First-principles data

Formula & Symmetry & System & Method & Remark & Result \\
\hline
Hg2CoHf3Y3 & Amm2, orthorhombic & neutral yttrium-on-hafnium antisite defect (Y(Hf)) (next to 2 Co), 27-atom simulation cell, with respect to the elemental phases & DFT-PBE & doubtful: it includes the strain energy of another functional's geometry & defect formation energy 0.25 eV \\
ordered Al0.5In1.5O3 & R3, rhombohedral & neutral hydrogen interstitial defect (H(i)), cell size N_atoms = 40 & DFT-PBE & - & largest shift of a host atom 0.232 Å \\
MgTe & - & slab model of the (110) surface, t ≈ 12 Å, outermost Te atoms replaced with S & PW91 & - & electron affinity 3.73 eV \\
rutile-type IrO2 & - & neutral oxygen self-interstitial (O(i)), 24-atom host supercell, Ir-rich regime & PET-OMAD-S (machine-learned potential) & - & defect formation energy 4.62 eV \\
CsCl-type PbLi & - & (110) slab, d_slab = 7.6 Å & DFT-r2SCAN & doubtful & density of states within about 0.2 eV of the Fermi level 0.329 states/eV per atom \\
Pd & - & neutral monovacancy (V(Pd)), cell size N_atoms = 27 & DFT-PBEsol & doubtful & density of states within about 0.4 eV of the Fermi level 1.563 states/eV per atom \\
GaAl4Sb5 & Imm2 & neutral Ga-on-Al antisite (site 1 of 2), 30-atom cell, from the pure elements & RPBE & doubtful: it includes the strain energy of another functional's geometry & defect formation energy 0.04 eV \\
zinc-blende BP & F-43m & (110) surface, 11.3 Å film & DFT (LDA) & - & ionization energy 5.73 eV \\